Relaxed structures from a DFT study of these cases:
- tetrakis(ethylmethylamido)hafnium adsorbed on hydroxylated wurtzite ZnO(0001), with 5.6 bridging OH per nm²
- the reaction O-H* + Hf(NEtMe)4 → O-Hf(NEtMe)3* + HNEtMe (Hf(NEtMe)4 = tetrakis(ethylmethylamido)hafnium) on hydroxylated wurtzite ZnO(0001), with 5.6 bridging OH per nm²
- the reaction Hf(NEtMe)4 → Hf(NEtMe)3* + NEtMe* (with further changes of bonds; Hf(NEtMe)4 = tetrakis(ethylmethylamido)hafnium) on hydroxylated wurtzite ZnO(0001), with 5.6 bridging OH per nm²

They can include metastable forms and reference structures, such as a clean host or a free molecule. Learned potentials proposed many of the starting structures, and made any amorphous part.

A slab (C12H44HfN4O54Zn48), relaxed in r2SCAN+rVV10 with the first 54 atoms held:
163
Lattice="11.174 0 0 -5.587 9.677 0 0 0 35" pbc="T T F"
H 0.863 1.576 6
H 6.45 1.576 6
H 0.863 4.802 6
H 6.45 4.802 6
H 0.863 8.027 6
H 6.45 8.027 6
O 0.86 1.577 6.964
O 6.447 1.577 6.964
O 3.672 3.197 6.997
O 9.259 3.197 6.997
O 0.86 4.803 6.964
O 6.447 4.803 6.964
O -1.915 6.423 6.997
O 3.672 6.423 6.997
O 0.86 8.028 6.964
O 6.447 8.029 6.964
O -1.915 9.648 6.997
O 3.672 9.648 6.997
Zn 4.475 1.585 7.592
Zn 10.062 1.585 7.592
Zn 1.898 3.19 7.626
Zn 7.486 3.19 7.626
Zn -1.112 4.81 7.592
Zn 4.475 4.81 7.592
Zn -3.688 6.416 7.626
Zn 1.898 6.416 7.626
Zn -1.112 8.036 7.592
Zn 4.475 8.036 7.592
Zn -3.688 9.642 7.626
Zn 1.898 9.642 7.626
O 4.606 1.587 9.586
O 10.193 1.587 9.586
O 1.752 3.179 9.559
O 7.339 3.179 9.559
O -0.981 4.812 9.586
O 4.606 4.812 9.586
O 1.752 6.405 9.559
O 7.339 6.405 9.559
O -0.981 8.038 9.586
O 4.606 8.038 9.586
O -3.836 9.63 9.559
O 1.752 9.63 9.559
Zn 3.638 3.2 10.166
Zn 9.225 3.2 10.166
Zn -1.949 6.425 10.166
Zn 3.638 6.425 10.166
Zn -1.949 9.651 10.166
Zn 3.638 9.651 10.166
Zn 0.864 1.565 10.272
Zn 6.451 1.565 10.272
Zn 0.864 4.791 10.272
Zn 6.451 4.79 10.272
Zn 0.864 8.016 10.272
Zn 6.451 8.016 10.272
O 9.211 0.046 12.135
O 3.612 3.223 12.121
O 9.198 3.186 12.14
O -1.983 6.388 12.139
O 3.562 6.473 12.12
O -1.997 9.658 12.132
O 6.45 1.54 12.221
O 0.884 1.558 12.226
O 6.47 4.779 12.223
O 0.878 8.003 12.217
O 6.473 7.987 12.229
O 0.861 4.801 12.251
Zn 4.546 1.601 12.705
Zn 4.548 4.864 12.653
Zn -1.035 8.025 12.67
Zn 4.548 8.078 12.666
Zn 10.179 1.629 12.832
Zn -1.046 4.781 12.802
Zn 7.386 3.148 12.898
Zn 1.797 3.174 12.892
Zn 7.39 6.377 12.927
Zn -3.813 9.617 12.913
Zn 1.806 9.604 12.891
Zn 1.774 6.411 12.969
O 4.52 5.017 14.567
O -1.091 8.039 14.588
O 4.534 8.203 14.585
O 4.501 1.666 14.653
O -0.887 1.725 14.785
O -1.095 4.751 14.754
O 7.311 3.082 14.869
O 1.875 3.164 14.864
O -3.809 9.535 14.91
O 1.818 9.548 14.867
O 7.378 6.319 14.959
O 1.769 6.405 14.995
Zn 9.291 0.115 15.344
Zn 3.76 3.357 15.313
Zn -1.875 9.668 15.287
Zn 6.312 1.433 15.379
Zn 0.778 4.717 15.43
Zn 6.291 4.701 15.39
Zn -1.869 6.427 15.396
Zn 3.702 6.601 15.364
Zn 6.298 7.925 15.401
Zn 0.926 1.548 15.617
Zn 9.211 3.177 15.613
Zn 0.631 7.991 15.593
O 5.319 0.003 16.636
O 5.128 3.728 16.771
O 5.037 7.151 16.848
O -0.497 6.636 16.864
O 0.142 3.79 17.121
O 9.992 0.433 17.177
H -3.03 9.311 17.235
H 7.802 1.07 17.312
H 7.679 4.78 17.3
H 3.506 1.845 17.435
H 6.65 2.452 17.43
H 2.404 3.243 17.498
H 4.798 4.188 17.548
H -0.229 4.618 17.468
H 5.348 6.546 17.528
H 4.582 9.228 17.532
H 5.257 0.134 17.587
N 1.436 1.388 17.644
N 8.712 2.943 17.632
H -0.754 7.126 17.651
C 7.583 2.016 17.808
H -4.657 9.04 17.842
C 2.595 2.249 17.901
C 1.808 0 17.966
C 8.306 4.293 18.078
H -1.976 4.917 18.169
Hf -0.525 2.139 18.458
H 1.403 4.625 18.828
H 7.403 1.772 18.863
H 3.083 9.426 18.927
H 2.808 2.368 18.971
H 6.512 3.95 19.264
C -3.185 9.443 19.349
H 3.398 0.202 19.45
C 7.519 4.352 19.382
H -3.094 8.368 19.526
H 7.432 5.39 19.713
C 0.902 4.66 19.791
N -0.044 3.564 19.943
H 0.395 5.641 19.865
C 3.555 9.399 19.908
N 10.145 0.782 19.99
H 4.049 8.412 19.991
H 1.768 0.181 20.13
H 8.019 3.789 20.169
H 1.678 4.652 20.567
H 1.679 8.729 20.752
H 7.575 0.785 20.968
C 2.453 9.471 20.966
H -1.36 4.678 21.139
C -0.763 3.75 21.201
C -0.359 0.696 21.275
H 0.492 1.373 21.308
H -1.475 2.932 21.316
H 5.596 9.349 21.456
H 2.825 9.274 21.972
H 10.168 0.949 22.127
H 0.825 3.052 22.532
C 0.093 3.859 22.467
H 0.632 4.806 22.516
H -0.549 3.804 23.348

A slab (H12O54Zn48), relaxed in r2SCAN+rVV10 with the first 54 atoms held:
114
Lattice="11.174 0 0 -5.587 9.677 0 0 0 35" pbc="T T F"
H 0.863 1.576 6
H 6.45 1.576 6
H 0.863 4.802 6
H 6.45 4.802 6
H 0.863 8.027 6
H 6.45 8.027 6
O 0.86 1.577 6.964
O 6.447 1.577 6.964
O 3.672 3.197 6.997
O 9.259 3.197 6.997
O 0.86 4.803 6.964
O 6.447 4.803 6.964
O -1.915 6.423 6.997
O 3.672 6.423 6.997
O 0.86 8.028 6.964
O 6.447 8.029 6.964
O -1.915 9.648 6.997
O 3.672 9.648 6.997
Zn 4.475 1.585 7.592
Zn 10.062 1.585 7.592
Zn 1.898 3.19 7.626
Zn 7.486 3.19 7.626
Zn -1.112 4.81 7.592
Zn 4.475 4.81 7.592
Zn -3.688 6.416 7.626
Zn 1.898 6.416 7.626
Zn -1.112 8.036 7.592
Zn 4.475 8.036 7.592
Zn -3.688 9.642 7.626
Zn 1.898 9.642 7.626
O 4.606 1.587 9.586
O 10.193 1.587 9.586
O 1.752 3.179 9.559
O 7.339 3.179 9.559
O -0.981 4.812 9.586
O 4.606 4.812 9.586
O 1.752 6.405 9.559
O 7.339 6.405 9.559
O -0.981 8.038 9.586
O 4.606 8.038 9.586
O -3.836 9.63 9.559
O 1.752 9.63 9.559
Zn 3.638 3.2 10.166
Zn 9.225 3.2 10.166
Zn -1.949 6.425 10.166
Zn 3.638 6.425 10.166
Zn -1.949 9.651 10.166
Zn 3.638 9.651 10.166
Zn 0.864 1.565 10.272
Zn 6.451 1.565 10.272
Zn 0.864 4.791 10.272
Zn 6.451 4.79 10.272
Zn 0.864 8.016 10.272
Zn 6.451 8.016 10.272
O 3.617 3.215 12.103
O 9.156 3.214 12.135
O -1.98 6.441 12.131
O -1.982 9.611 12.147
O 3.622 9.676 12.13
O 0.856 1.543 12.221
O 6.477 1.58 12.212
O 0.878 4.786 12.224
O 6.47 4.779 12.217
O 3.623 6.392 12.153
O 6.448 8.089 12.2
O 0.867 7.996 12.29
Zn 4.552 1.584 12.662
Zn -1.044 4.807 12.703
Zn 4.557 8.042 12.702
Zn 10.137 1.634 12.767
Zn 4.59 4.772 12.797
Zn 7.332 6.444 12.811
Zn -1.062 8.022 12.816
Zn 1.81 3.139 12.853
Zn 1.821 6.358 12.907
Zn 1.811 9.662 12.855
Zn 7.362 3.183 12.997
Zn -3.784 9.65 12.992
O 4.533 1.617 14.554
O -1.005 4.898 14.63
O 4.465 8.059 14.629
O 10.052 1.74 14.701
O 4.631 4.744 14.735
O 7.269 6.583 14.735
O 1.82 3.101 14.795
O -1.034 7.964 14.843
O 1.83 9.617 14.871
O 7.292 3.137 14.985
O 1.823 6.323 15.013
O -3.737 9.675 14.981
Zn 0.851 8 15.155
Zn 9.326 0.051 15.308
Zn -2.075 6.367 15.319
Zn 3.684 3.155 15.438
Zn 0.778 4.635 15.35
Zn 3.807 6.38 15.352
Zn 3.763 0.05 15.457
Zn 6.276 1.512 15.462
Zn 6.251 8.109 15.545
Zn 0.688 1.608 15.575
Zn -1.94 3.377 15.553
Zn 6.463 4.94 15.595
O 10.884 0.025 16.678
O -0.102 3.31 16.706
O -2.836 5.005 16.688
O 5.372 6.467 16.712
O 5.239 0.381 16.801
O 4.11 2.835 17.266
H 4.869 1.088 17.366
H 10.784 0.025 17.633
H -2.793 5.084 17.645
H -0.062 3.399 17.662
H 5.271 6.454 17.668
H 3.758 3.458 17.905

A slab (H12O54Zn48), relaxed in r2SCAN+rVV10 with the first 54 atoms held:
114
Lattice="11.174 0 0 -5.587 9.677 0 0 0 35" pbc="T T F"
H 0.863 1.576 6
H 6.45 1.576 6
H 0.863 4.802 6
H 6.45 4.802 6
H 0.863 8.027 6
H 6.45 8.027 6
O 0.86 1.577 6.964
O 6.447 1.577 6.964
O 3.672 3.197 6.997
O 9.259 3.197 6.997
O 0.86 4.803 6.964
O 6.447 4.803 6.964
O -1.915 6.423 6.997
O 3.672 6.423 6.997
O 0.86 8.028 6.964
O 6.447 8.029 6.964
O -1.915 9.648 6.997
O 3.672 9.648 6.997
Zn 4.475 1.585 7.592
Zn 10.062 1.585 7.592
Zn 1.898 3.19 7.626
Zn 7.486 3.19 7.626
Zn -1.112 4.81 7.592
Zn 4.475 4.81 7.592
Zn -3.688 6.416 7.626
Zn 1.898 6.416 7.626
Zn -1.112 8.036 7.592
Zn 4.475 8.036 7.592
Zn -3.688 9.642 7.626
Zn 1.898 9.642 7.626
O 4.606 1.587 9.586
O 10.193 1.587 9.586
O 1.752 3.179 9.559
O 7.339 3.179 9.559
O -0.981 4.812 9.586
O 4.606 4.812 9.586
O 1.752 6.405 9.559
O 7.339 6.405 9.559
O -0.981 8.038 9.586
O 4.606 8.038 9.586
O -3.836 9.63 9.559
O 1.752 9.63 9.559
Zn 3.638 3.2 10.166
Zn 9.225 3.2 10.166
Zn -1.949 6.425 10.166
Zn 3.638 6.425 10.166
Zn -1.949 9.651 10.166
Zn 3.638 9.651 10.166
Zn 0.864 1.565 10.272
Zn 6.451 1.565 10.272
Zn 0.864 4.791 10.272
Zn 6.451 4.79 10.272
Zn 0.864 8.016 10.272
Zn 6.451 8.016 10.272
O 3.639 0.045 12.144
O 3.641 3.169 12.138
O 9.257 3.185 12.122
O 3.61 6.391 12.144
O 3.625 9.606 12.147
O 6.491 1.549 12.232
O 0.85 1.584 12.174
O 0.831 4.77 12.187
O -1.95 6.441 12.172
O 0.834 8.02 12.213
O 6.405 8.027 12.237
O 6.48 4.836 12.263
Zn 1.779 0 12.808
Zn 10.162 1.552 12.79
Zn 7.446 3.166 12.8
Zn -1.022 4.789 12.84
Zn 4.537 4.778 12.758
Zn 1.75 6.373 12.811
Zn -1.052 8.098 12.765
Zn 4.613 1.623 12.862
Zn 1.783 3.175 12.862
Zn 7.413 6.491 12.881
Zn 4.506 8 12.852
Zn 1.815 9.586 12.899
O 10.183 1.487 14.699
O 4.627 4.716 14.733
O 1.656 6.322 14.741
O -1.142 8.245 14.73
O -3.84 9.671 14.732
O 4.79 1.701 14.842
O 1.765 3.159 14.762
O 7.491 3.252 14.776
O -1.096 4.811 14.777
O 4.419 7.856 14.83
O 1.786 9.455 14.875
Zn 6.492 4.843 14.974
O 7.389 6.544 14.988
Zn 3.581 0.215 15.343
Zn 6.66 1.558 15.387
Zn 3.502 6.215 15.362
Zn -1.811 6.501 15.37
Zn 0.708 7.9 15.353
Zn 6.282 8.181 15.374
Zn 9.367 3.072 15.531
Zn 0.829 1.588 15.646
Zn 3.54 3.186 15.589
Zn 0.798 4.711 15.632
Zn 3.692 9.664 15.582
O 8.202 1.548 16.736
O 2.86 4.861 16.748
O -0.251 6.684 16.738
O 2.858 1.513 16.751
O -0.124 3.191 16.761
O 5.45 9.463 16.757
H 2.964 1.435 17.702
H 8.133 1.555 17.693
H -0.166 3.19 17.72
H 2.927 4.942 17.703
H -0.366 6.904 17.666
H 5.45 9.353 17.711

A slab (C12H44HfN4O54Zn48), relaxed in r2SCAN+rVV10 with the first 54 atoms held:
163
Lattice="11.174 0 0 -5.587 9.677 0 0 0 35" pbc="T T F"
H 0.863 1.576 6
H 6.45 1.576 6
H 0.863 4.802 6
H 6.45 4.802 6
H 0.863 8.027 6
H 6.45 8.027 6
O 0.86 1.577 6.964
O 6.447 1.577 6.964
O 3.672 3.197 6.997
O 9.259 3.197 6.997
O 0.86 4.803 6.964
O 6.447 4.803 6.964
O -1.915 6.423 6.997
O 3.672 6.423 6.997
O 0.86 8.028 6.964
O 6.447 8.029 6.964
O -1.915 9.648 6.997
O 3.672 9.648 6.997
Zn 4.475 1.585 7.592
Zn 10.062 1.585 7.592
Zn 1.898 3.19 7.626
Zn 7.486 3.19 7.626
Zn -1.112 4.81 7.592
Zn 4.475 4.81 7.592
Zn -3.688 6.416 7.626
Zn 1.898 6.416 7.626
Zn -1.112 8.036 7.592
Zn 4.475 8.036 7.592
Zn -3.688 9.642 7.626
Zn 1.898 9.642 7.626
O 4.606 1.587 9.586
O 10.193 1.587 9.586
O 1.752 3.179 9.559
O 7.339 3.179 9.559
O -0.981 4.812 9.586
O 4.606 4.812 9.586
O 1.752 6.405 9.559
O 7.339 6.405 9.559
O -0.981 8.038 9.586
O 4.606 8.038 9.586
O -3.836 9.63 9.559
O 1.752 9.63 9.559
Zn 3.638 3.2 10.166
Zn 9.225 3.2 10.166
Zn -1.949 6.425 10.166
Zn 3.638 6.425 10.166
Zn -1.949 9.651 10.166
Zn 3.638 9.651 10.166
Zn 0.864 1.565 10.272
Zn 6.451 1.565 10.272
Zn 0.864 4.791 10.272
Zn 6.451 4.79 10.272
Zn 0.864 8.016 10.272
Zn 6.451 8.016 10.272
O 3.611 0.001 12.139
O 9.19 3.178 12.124
O 3.647 6.358 12.114
O 3.577 9.598 12.144
O 0.858 1.59 12.208
O 6.47 1.56 12.247
O 3.636 3.213 12.157
O 0.842 4.768 12.182
O 6.479 4.82 12.24
O -1.985 6.456 12.151
O 0.86 8.041 12.226
O 6.457 8.045 12.237
Zn 10.128 1.548 12.693
Zn -1.045 4.809 12.695
Zn 4.54 7.985 12.724
Zn 4.566 1.599 12.79
Zn 1.799 6.379 12.768
Zn -1.038 8.072 12.751
Zn 1.791 0.001 12.881
Zn 1.797 3.198 12.892
Zn 7.38 3.192 12.903
Zn 4.594 4.796 12.853
Zn 7.373 6.435 12.933
Zn 1.78 9.628 12.965
O 10.064 1.467 14.623
O -1.094 4.816 14.624
O 4.578 1.596 14.739
O 1.782 6.297 14.676
O 4.508 7.863 14.662
O -1.042 8.144 14.719
O 1.773 3.205 14.842
O 4.692 4.78 14.82
O 1.761 0.068 14.865
O 7.446 3.202 14.881
O 7.396 6.534 14.956
O 1.76 9.551 15.023
Zn 9.348 3.147 15.301
Zn -1.833 6.463 15.309
Zn 3.638 0.031 15.446
Zn 3.661 3.185 15.418
Zn 0.812 7.822 15.366
Zn 6.301 8.164 15.365
Zn 3.7 9.516 15.385
Zn 0.676 1.637 15.484
Zn 6.421 1.594 15.538
Zn 0.725 4.791 15.516
Zn 3.597 6.318 15.465
Zn 6.503 4.808 15.571
O -0.245 3.104 16.649
O -0.131 6.406 16.602
O 5.246 9.434 16.702
H -2.294 5.05 17.182
O 2.916 6.178 17.235
O 5.941 2.172 17.274
O 3.547 3.501 17.364
H 3.103 4.384 17.421
H -3.717 7.018 17.406
N 3.81 0.3 17.495
H 4.419 1.14 17.486
H 0.085 6.405 17.539
H 2.098 1.467 17.564
H -0.348 3.012 17.601
H 8.205 3.474 17.627
N 6.806 5.014 17.645
H 5.08 9.252 17.631
H 5.707 6.807 17.665
H -0.05 8.821 17.76
C 8.187 4.541 17.877
H 3.517 6.151 17.994
C 6.695 6.44 17.956
H -3.743 9.449 17.977
C 2.512 0.624 18.126
C -1.012 8.973 18.249
H -1.552 8.025 18.267
Hf 5.344 3.588 18.465
H 7.3 1.346 18.958
H 6.827 6.667 19.018
H 2.204 4.113 19.333
C -2.448 4.737 19.289
H -0.816 9.305 19.272
H -1.454 4.289 19.37
H -2.347 5.793 19.547
C 2.575 1.003 19.597
H 4.644 7.604 19.612
N 4.12 4.889 19.691
H 3.316 1.786 19.777
H 1.603 1.385 19.914
H 2.18 5.776 19.913
C 7.075 1.531 20.01
H 8.073 4.256 20.023
C 2.705 4.814 20.005
N 6.029 2.537 20.126
H 2.819 0.153 20.236
H 6.764 0.576 20.465
H 8.009 1.826 20.514
H 5.896 5.58 20.541
C 4.478 7.203 20.616
C 4.812 5.709 20.67
H 3.434 7.386 20.872
H 2.546 4.459 21.039
H 5.095 7.766 21.32
C 5.485 2.56 21.475
H 4.592 3.187 21.481
H 4.6 5.356 21.696
H 5.158 1.543 21.756
H 6.804 4.068 22.306
C 6.456 3.06 22.545
H 7.329 2.412 22.634
H 5.966 3.092 23.521

A slab (H12O54Zn48), relaxed in r2SCAN+rVV10 with the first 54 atoms held:
114
Lattice="11.174 0 0 -5.587 9.677 0 0 0 35" pbc="T T F"
H 0.863 1.576 6
H 6.45 1.576 6
H 0.863 4.802 6
H 6.45 4.802 6
H 0.863 8.027 6
H 6.45 8.027 6
O 0.86 1.577 6.964
O 6.447 1.577 6.964
O 3.672 3.197 6.997
O 9.259 3.197 6.997
O 0.86 4.803 6.964
O 6.447 4.803 6.964
O -1.915 6.423 6.997
O 3.672 6.423 6.997
O 0.86 8.028 6.964
O 6.447 8.029 6.964
O -1.915 9.648 6.997
O 3.672 9.648 6.997
Zn 4.475 1.585 7.592
Zn 10.062 1.585 7.592
Zn 1.898 3.19 7.626
Zn 7.486 3.19 7.626
Zn -1.112 4.81 7.592
Zn 4.475 4.81 7.592
Zn -3.688 6.416 7.626
Zn 1.898 6.416 7.626
Zn -1.112 8.036 7.592
Zn 4.475 8.036 7.592
Zn -3.688 9.642 7.626
Zn 1.898 9.642 7.626
O 4.606 1.587 9.586
O 10.193 1.587 9.586
O 1.752 3.179 9.559
O 7.339 3.179 9.559
O -0.981 4.812 9.586
O 4.606 4.812 9.586
O 1.752 6.405 9.559
O 7.339 6.405 9.559
O -0.981 8.038 9.586
O 4.606 8.038 9.586
O -3.836 9.63 9.559
O 1.752 9.63 9.559
Zn 3.638 3.2 10.166
Zn 9.225 3.2 10.166
Zn -1.949 6.425 10.166
Zn 3.638 6.425 10.166
Zn -1.949 9.651 10.166
Zn 3.638 9.651 10.166
Zn 0.864 1.565 10.272
Zn 6.451 1.565 10.272
Zn 0.864 4.791 10.272
Zn 6.451 4.79 10.272
Zn 0.864 8.016 10.272
Zn 6.451 8.016 10.272
O 9.169 3.142 12.128
O 3.594 3.227 12.144
O -1.947 6.401 12.128
O 3.606 6.434 12.119
O 3.592 9.62 12.109
O 6.423 1.642 12.201
O 0.889 4.806 12.22
O 6.453 4.795 12.233
O 0.855 8.033 12.207
O 6.508 8.027 12.24
O -1.998 9.617 12.166
O 0.888 1.573 12.259
Zn 10.133 1.542 12.724
Zn 4.529 1.588 12.701
Zn -1.03 4.756 12.678
Zn 4.581 8.027 12.697
Zn 7.333 0.008 12.804
Zn 4.551 4.843 12.769
Zn -1.022 8.01 12.788
Zn 1.79 3.209 12.933
Zn 1.799 6.44 12.901
Zn 7.416 6.379 12.891
Zn 7.375 3.199 12.976
Zn -3.801 9.642 12.985
O 4.424 1.597 14.632
O -1.028 4.612 14.592
O 4.652 8.067 14.62
O 7.258 0.137 14.73
O 10.103 1.376 14.654
O 4.488 4.937 14.708
O -0.99 7.951 14.744
O 7.519 6.325 14.87
O 1.781 6.479 14.861
O 7.393 3.211 14.969
O 1.782 3.251 14.97
O -3.82 9.64 15.089
Zn 3.711 3.267 15.331
Zn 3.522 9.52 15.271
Zn 9.303 3.039 15.401
Zn 0.743 4.907 15.396
Zn -1.763 6.262 15.368
Zn 6.429 7.879 15.377
Zn -1.839 9.599 15.363
Zn 6.212 1.642 15.53
Zn 0.695 1.658 15.479
Zn 3.689 6.59 15.517
Zn 0.88 8.18 15.54
Zn 6.286 4.823 15.579
O 5.274 3.216 16.696
O 5.545 6.51 16.709
O 2.777 8.196 16.677
O -0.248 9.654 16.708
O -0.53 2.566 16.845
O -0.451 5.74 16.849
H -0.266 3.313 17.393
H -0.123 6.393 17.474
H 2.904 8.359 17.615
H 5.258 0.03 17.664
H 5.175 3.188 17.651
H 5.569 6.572 17.667

A slab (C9H35HfN3O54Zn48), relaxed in r2SCAN+rVV10 with the first 54 atoms held:
150
Lattice="11.174 0 0 -5.587 9.677 0 0 0 35" pbc="T T F"
H 0.863 1.576 6
H 6.45 1.576 6
H 0.863 4.802 6
H 6.45 4.802 6
H 0.863 8.027 6
H 6.45 8.027 6
O 0.86 1.577 6.964
O 6.447 1.577 6.964
O 3.672 3.197 6.997
O 9.259 3.197 6.997
O 0.86 4.803 6.964
O 6.447 4.803 6.964
O -1.915 6.423 6.997
O 3.672 6.423 6.997
O 0.86 8.028 6.964
O 6.447 8.029 6.964
O -1.915 9.648 6.997
O 3.672 9.648 6.997
Zn 4.475 1.585 7.592
Zn 10.062 1.585 7.592
Zn 1.898 3.19 7.626
Zn 7.486 3.19 7.626
Zn -1.112 4.81 7.592
Zn 4.475 4.81 7.592
Zn -3.688 6.416 7.626
Zn 1.898 6.416 7.626
Zn -1.112 8.036 7.592
Zn 4.475 8.036 7.592
Zn -3.688 9.642 7.626
Zn 1.898 9.642 7.626
O 4.606 1.587 9.586
O 10.193 1.587 9.586
O 1.752 3.179 9.559
O 7.339 3.179 9.559
O -0.981 4.812 9.586
O 4.606 4.812 9.586
O 1.752 6.405 9.559
O 7.339 6.405 9.559
O -0.981 8.038 9.586
O 4.606 8.038 9.586
O -3.836 9.63 9.559
O 1.752 9.63 9.559
Zn 3.638 3.2 10.166
Zn 9.225 3.2 10.166
Zn -1.949 6.425 10.166
Zn 3.638 6.425 10.166
Zn -1.949 9.651 10.166
Zn 3.638 9.651 10.166
Zn 0.864 1.565 10.272
Zn 6.451 1.565 10.272
Zn 0.864 4.791 10.272
Zn 6.451 4.79 10.272
Zn 0.864 8.016 10.272
Zn 6.451 8.016 10.272
O 9.185 3.144 12.138
O 3.576 3.201 12.137
O -1.978 6.397 12.119
O 3.609 6.452 12.142
O -2.001 9.62 12.135
O 3.621 9.672 12.127
O 0.894 1.574 12.243
O 6.424 1.604 12.201
O 0.909 4.823 12.237
O 6.454 4.788 12.214
O 0.873 8.037 12.225
O 6.47 8.007 12.242
Zn 4.529 1.575 12.702
Zn -1.023 4.77 12.651
Zn 4.549 4.812 12.702
Zn -1.039 8.013 12.711
Zn 4.56 8.069 12.739
Zn 7.378 0.011 12.844
Zn 10.175 1.569 12.813
Zn 7.361 3.183 12.93
Zn 1.805 6.45 12.923
Zn 7.39 6.373 12.901
Zn -3.805 9.63 12.949
Zn 1.776 3.191 12.957
O 4.44 1.547 14.629
O -1.01 4.71 14.568
O 4.493 4.838 14.631
O -1.046 7.942 14.655
O 4.556 8.134 14.688
O 7.34 0.087 14.786
O 10.243 1.544 14.759
O 7.346 3.178 14.903
O 7.441 6.295 14.89
O 1.756 3.255 14.988
O 1.819 6.544 14.972
O -3.798 9.542 14.957
Zn 9.242 3.146 15.308
Zn 3.689 3.201 15.334
Zn -1.843 6.303 15.347
Zn -1.876 9.576 15.348
Zn 0.74 4.928 15.399
Zn 3.752 6.484 15.357
Zn 6.371 7.871 15.374
Zn 0.761 8.195 15.386
Zn 9.192 0.003 15.456
Zn 6.233 1.596 15.561
Zn 6.257 4.75 15.597
Zn 0.828 1.569 15.664
O 5.243 3.155 16.66
O 5.372 6.441 16.659
O -0.247 9.549 16.661
O -0.499 5.876 16.826
O -1.072 3.29 17.101
H 1.866 3.875 17.34
H -0.94 4.247 17.272
O 9.156 0.14 17.351
H -0.248 6.498 17.516
H 5.88 8.896 17.482
H 5.191 3.133 17.619
H 7.881 4.376 17.56
H 5.301 6.534 17.614
H -3.518 9.161 17.571
H -0.225 9.595 17.622
N 0.848 1.248 17.659
C -4.504 9.504 17.936
H 2.9 1.67 17.979
Hf 9.774 1.628 18.321
C 1.91 1.968 18.378
C 1.817 3.483 18.36
C 7.662 4.09 18.608
H 6.578 4.247 18.737
N 8.003 2.708 18.835
H 0.89 3.846 18.808
H 2.652 3.908 18.922
H 6.046 1.884 19.042
H -4.531 9.304 19.016
H -3.079 6.108 19.311
H 1.904 1.635 19.428
H -1.702 4.998 19.375
C -2.782 5.074 19.522
C 7.002 2.004 19.597
H 7.347 0.996 19.847
H 4.372 8.644 20.059
N 10.235 1.026 20.237
H 6.745 2.497 20.55
H -0.413 3.004 20.597
H 8.179 4.858 20.572
C 4.588 9.388 20.83
C -0.538 2.067 21.162
H 5.541 9.109 21.311
H 0.455 1.843 21.591
H 3.806 9.294 21.598
H 8.665 2.562 21.893
C 9.651 2.335 22.299
H -1.191 3.181 22.905
H 9.561 1.471 22.959
